Cl-terminated Si(100)-(2×1) (one Cl per dimer atom), etch step (*Si)2(*SiCl)SnCl + Cl2(g) → (*Si)2SnCl2 + *SiCl2 (Cl2 breaking the Sn-Si dimer bond; Sn in place of the reacting Si atom), supercell cross-section 1.18 nm²; r²SCAN+rVV10 (remark: not checked against measurements; other bonds change too; the product isn't quite the equation's); reaction energy from separated reactants to product -1.83 eV
elementary step cyclo[C(CH₂CH₃)(O)CHCHCHCH]* → cyclo[C(CH₂CH₃)(O)CHCCHCH]* + H* on the Ir(100) surface; optB88-vdW//rev-vdW-DF2 (remark: not checked against measurements); energy of reaction with all species adsorbed separately 0.41 eV
SiH₂I₂* scission to SiH₂I* + I* over Ni-terminated δ-phase Ni₂Si (100) (lattice axes b < a < c) carrying 2.9 preadsorbed PF₃ per nm², cell cross-section 1.05 nm^2; RPBE//rev-vdW-DF2 (remark: not checked against measurements; the layer rearranges into a higher form than its reference, and a lower one may exist; a pose with a barely broken bond is lower; an adsorbate has partly split; an adsorbed state may be short-lived; it may split as it lands); energy of reaction with all species adsorbed separately -0.88 eV
otherwise clean (101̄0)-oriented InN surface, reaction NH2* + H* → NH* + H2(g) (elimination from an adsorbed fragment; the group's H leaves with the other site's H, and its N atom bonds to that site) at two bonded surface atoms (In-NH2 and N-H), periodic surface cell, 1.61 nm²; RPBE//r²SCAN+rVV10 (remark: not checked against measurements; the surface rearranged as it relaxed); energy of reaction to the separated products 3.25 eV; surface reaction energy excluding product desorption 3.30 eV; desorption energy of the volatile product -0.05 eV
the reaction Al(N(CH3)2)Cl* → AlCl* + N(CH3)2* on Al-terminated Ni2Al3(10-11); RPBE//rev-vdW-DF2 (remark: this method puts whole depositions too far uphill); energy of reaction with all species adsorbed separately -0.45 eV
reaction Al(CH3)2(Cp)* → Al(CH₃)₂* + (Cp)* on Al/Ru-terminated RuAl(110); rev-vdW-DF2 (remark: this method puts whole depositions too far uphill; an adsorbate's ring lies on the surface, and has nearly left its metal); energy of reaction with all species adsorbed separately -0.24 eV
reaction Al(hfac)(CH3)2* → Al(CH3)2* + hfac* on Al/Cu-terminated η2-CuAl(001) (axes b < c < a), hfac: hexafluoroacetylacetonate; rev-vdW-DF2 (remark: this method puts whole depositions too far uphill); energy of reaction with all species adsorbed separately 0.79 eV
SiH₂Cl₂* dissociation into SiHCl₂* and H* on Si-terminated Mo₃Si(110) with 7.4 preadsorbed Br atoms per nm², cell cross-section 1.35 nm^2; RPBE//rev-vdW-DF2 (remark: not checked against measurements; an adsorbed state may be short-lived); energy of reaction with all species adsorbed separately 1.87 eV
the reaction Rh(acac)* + O* → Rh(CH3C(O)CHC(CH2)O)* + OH* on Rh(100), acac: acetylacetonate; RPBE//rev-vdW-DF2 (remark: this method puts whole depositions too far uphill); energy of reaction with all species adsorbed separately -0.41 eV
amorphous sp²-BN, reaction B-N + HCl → B-Cl + H-N of one molecule with one B-N bond, one bond chosen as representative, 1.44 Å long, coordination 3 N at the attacked B and 3 B at the leaving N, angles to the bond at that N 110° and 119°; r²SCAN on r²SCAN+rVV10 geometries (remark: the same calculation in r2SCAN+rVV10 missed its lab check on reaction energies; the glass is a bond-switching model); reaction energy relative to the gas-phase molecule and the pristine glass (negative = exothermic) 1.48 eV
amorphous SiO₂ (low density), reaction Si-O + H2 → Si-H + H-O of one molecule with one Si-O bond, 3-bond average, typical sites; PBE0-D3(BJ) on r²SCAN+rVV10 geometries (remark: the same calculation in r2SCAN+rVV10 missed its lab check on reaction energies; the glass is a bond-switching model; at some sites the attacked bond doesn't fully break); reaction energy relative to the gas-phase molecule and the pristine glass (negative = exothermic) 1.59 eV
adsorbate-free Pt(111), reaction F* + SiMe3* → SiMe3F (ligand's removal by a reducing agent's fragment; following SiMe3F → SiMe3* + F*; the grafted Si is bonded to one Pt of the surface), periodic surface cell, 1.07 nm²; RPBE//r²SCAN+rVV10 (remark: not checked against measurements; its electronic state is in doubt); energy of reaction to the separated products -1.75 eV; surface reaction energy excluding product desorption -1.37 eV; desorption energy of the volatile product -0.38 eV
the reaction Al(C2H5)3Br* → Al(C2H5)2Br* + C2H5* on Al-terminated D023-ZrAl3(110); rev-vdW-DF2 (remark: this method puts whole depositions too far uphill); energy of reaction with all species adsorbed separately -0.70 eV
SiH₃CH₃* → CH₃* + SiH₃* on Si-terminated Mo₅Si₃(110); RPBE//rev-vdW-DF2 (remark: not checked against measurements); energy of reaction with all species adsorbed separately -0.05 eV
amorphous CaMgSi2O6, reaction Ca-O + NH3 → Ca-NH2 + H-O of one molecule with one Ca-O bond, at one 2.38 Å bond picked for a low transition state, with the attacked Ca bonded to 5 O, and the leaving O to 1 Si and 3 Ca at angles of 112°, 118° and 136° to the bond; rev-vdW-DF2 on r²SCAN+rVV10 geometries (remark: the same calculation in r2SCAN+rVV10 missed its lab check on reaction energies; a learned potential made the glass; other bonds change too; the search is unsure in glasses with a metal); reaction energy relative to the gas-phase molecule and the pristine glass (negative = exothermic) 0.87 eV
N2H4* → NH2NH* + H* on Mo(321) precovered with 6.3 Br/nm², 1.11 nm² surface supercell; optB88-vdW//rev-vdW-DF2 (remark: not checked against measurements); energy of reaction with all species adsorbed separately -0.79 eV
hydroxylated rutile SnO₂(110) with 4.7 on-top OH and 4.7 bridging OH per square nanometre, reaction O-H* + O-SnMe3* → (O)2SnMe2* + CH4 (later ligand exchange; following O-H* + SnMe4 → O-SnMe3* + CH4; the grafted Sn is bonded to one O of the surface), periodic surface cell, 1.29 nm²; r²SCAN+rVV10 (remark: not checked against measurements; sensitive to the slab's thickness); energy of reaction to the separated products -0.20 eV; surface reaction energy excluding product desorption -0.36 eV; desorption energy of the volatile product 0.16 eV
elementary step CHC* → CH* + C* on CoAl(110) with mixed Al/Co termination; optB88-vdW//rev-vdW-DF2 (remark: not checked against measurements); energy of reaction with all species adsorbed separately -0.01 eV
WF₆(a) + Si(CH₃)₃(a) → WF₅(a) + SiF(CH₃)₃(a) on a W(110) surface; optB88-vdW//rev-vdW-DF2 (remark: this method puts whole depositions too far uphill; an adsorbed state has a lower form, perhaps behind a barrier); energy of reaction with all species adsorbed separately -1.57 eV
*SiHCH₃ decomposition to *CH₃ + *SiH over the Ni/Si-terminated (010) facet of NiSi (lattice constants b < a < c); RPBE//rev-vdW-DF2 (remark: not checked against measurements); energy of reaction with all species adsorbed separately 0.05 eV
reaction cyclo[C(CH3)CH(Si)CHCHCH]* → (MeCp)* + Si* on Sc/Si-terminated ScSi(010) (axes c < a < b); rev-vdW-DF2 (remark: not checked against measurements); energy of reaction with all species adsorbed separately -1.51 eV
bare In0.5Ga0.5As(110), etch step *Ga + *AsH2 + HBr(g) → *Ga-Br + AsH3(g) (HBr turning AsH2 into AsH3, with its Br going to Ga; once the site has reacted with 2 HBr), 1.46 nm² cell; HSE06-D3(BJ)//r²SCAN+rVV10 (remark: not checked against measurements; other bonds change too; the alloy is an ordered stand-in); net energy change from separated reactants to separated products at the best site located -0.70 eV
the reaction Al(CH3)3* → Al(CH3)2* + CH3* on Al-terminated Al3Ta(110) precovered with 8.6 CH3O per nm², 1.4 nm² cell; RPBE//rev-vdW-DF2 (remark: this method puts whole depositions too far uphill; an adsorbed state may be short-lived; the surface itself rearranges; the layer rearranges into a higher form than its reference, and a lower one may exist; the layer has a lower arrangement that the search missed); energy of reaction with all species adsorbed separately 0.64 eV
clean InP(110), reaction CBr4(g) → CBr3* + Br* (dissociative adsorption; CBr3 goes to the P atom and Br to the In atom) at two top atoms that face each other across a trough (bare In and bare P), 1.47 nm² cell; r²SCAN+rVV10 (remark: not checked against measurements; other bonds change too); reaction energy relative to the separated reactants -2.12 eV
a-GeSe, reaction Ge-Se + CH3OH → Ge-OCH3 + H-Se of one molecule with one Ge-Se bond, at one 2.58 Å bond picked as typical, with the attacked Ge bonded to 2 Se and 1 Ge, and the leaving Se to 3 Ge at angles of 92° and 93° to the bond; PBE0-D3(BJ) on r²SCAN+rVV10 geometries (remark: the same calculation in r2SCAN+rVV10 missed its lab check on reaction energies; a learned potential made the glass; other bonds change too; includes a lasting rearrangement of the glass); reaction energy relative to the gas-phase molecule and the pristine glass (negative = exothermic) 1.95 eV
cleavage of HI* to H* + I* on Ru(0001) with a preadsorbed O adlayer of areal density 11.8 nm⁻², cell cross-section 1.02 nm^2; optB88-vdW//rev-vdW-DF2 (remark: not checked against measurements); energy of reaction with all species adsorbed separately -0.65 eV
amorphous HfAl2O5, reaction Hf-O + H2 → Hf-H + H-O of one molecule with one Hf-O bond, at one 2 Å bond picked as typical, with the attacked Hf bonded to 7 O, and the leaving O to 1 Al and 2 Hf at angles of 103° and 121° to the bond; r²SCAN on r²SCAN+rVV10 geometries (remark: the same calculation in r2SCAN+rVV10 missed its lab check on reaction energies; a learned potential made the glass; the search is unsure in glasses with a metal; the attacked bond doesn't fully break); reaction energy relative to the gas-phase molecule and the pristine glass (negative = exothermic) 1.76 eV
Hf(NH₃)I₂* → Hf(NH₂)I₂* + H* on Hf/N-terminated HfN(100); RPBE//rev-vdW-DF2 (remark: this method puts whole depositions too far uphill); energy of reaction with all species adsorbed separately -1.10 eV
HI* → H* + I* on CoSi(100) (Co/Si-terminated) with 6.0 I/nm² preadsorbed, cell cross-section 1.17 nm^2; rev-vdW-DF2 (remark: not checked against measurements); energy of reaction with all species adsorbed separately -0.12 eV
dissociation of adsorbed SiH₃Br into adsorbed SiH₂Br and H on Mo/Si-terminated tetragonal MoSi₂(110); RPBE//rev-vdW-DF2 (remark: not checked against measurements); energy of reaction with all species adsorbed separately 0.12 eV
bare AlN(10-10), etch step SOCl2(g) → Cl (on 1 Al) + SOCl (on 1 Al and 1 N), with the surface's Al-N formed, and Al-N parted (SOCl2 breaking its S-Cl bond), 0.93 nm² cell; rev-vdW-DF2//r²SCAN+rVV10 (remark: not checked against measurements; a lower product lies off this path; crowded by its periodic images); reaction energy from separated reactants to product -4.51 eV
hydroxylated α-Al₂O₃ (0001) with a bridging OH density of 15.3 nm⁻², reaction O-H* + InMe2(dmp) → O-InMe(dmp)* + CH4 (first ligand exchange; dmp = 3-dimethylaminopropyl), slab area 1.37 nm² per cell; RPBE//r²SCAN+rVV10 (remark: not checked against measurements); net energy change from isolated reactants to isolated products 0.00 eV; net energy change from isolated reactants to isolated products at the most favorable site examined -0.02 eV; pre-desorption reaction energy E_rxn (vs. separated reactants) 0.16 eV; energy of desorption of the volatile reaction product -0.16 eV